Ga5H9 [I4mm, no. 107]
functional: LDA
median ħω of optical transitions: 4.033 eV